DFT results

a free-standing (001) film of 6 cation layers cut from polar orthorhombic (Pca21) HfO2, polar axis c, with 2 H2O taken up on each face and 1 × (H⁺ taken off on the positive face and H⁺ added on the negative face) per 26 Å² cell / one-shot HSE06 on r2SCAN+rVV10 orbitals and geometries (remark: not checked against measurements; rough, as the bare film leaves this phase) / H2O adsorption energy per cell relative to the bare film (negative = favorable) -4.836 eV
a free-standing (010) film of 2 cation layers cut from polar orthorhombic (Pca21) ZrO2, polar axis c, with 2 × (O replaced by 2 F) on each face per 27 Å² cell / LDA on r2SCAN+rVV10 geometries (remark: not checked against measurements; the film left that phase as it relaxed, and what it became depends on the search; rough, as the bare film leaves this phase) / E(products) − E(reactants) per O replaced by 2 F when the clean slab reacts with HF and liberates H2O -2.538 eV
a free-standing (011) film of 8 cation layers cut from polar orthorhombic (Pca21) Hf0.5Zr0.5O2, polar axis c, Hf and Zr in alternate planes, with 1 H2O taken up on each face per 37 Å² cell / PBEsol on r2SCAN+rVV10 geometries (remark: the same calculation in r2SCAN+rVV10 missed its lab check; includes the effect of the field from its faces' net charge; it may have no barrier to the lower form; rough, as the bare film leaves this phase; only metastable) / energy of adsorption on the initially bare film, per H2O (negative when energetically favoured) -0.924 eV
substrate-free film of 2 cation layers cut parallel to (0001) from a wurtzite-type AlN crystal (P63mc), 2×2 cell, with 1 × (N³⁻ added on the positive face and N³⁻ taken off on the negative face) per 33 Å² cell, faces named by its polarization as cut / r2SCAN+rVV10 (remark: not checked against measurements; unsure, as the film's gap is nearly or fully closed in r2SCAN+rVV10; the film left that phase as it relaxed, and what it became depends on the search; the phase may yet survive in DFT; rough, as the bare film leaves this phase) / E(film with charges on its faces) − E(bare film), per charge pair 7.601 eV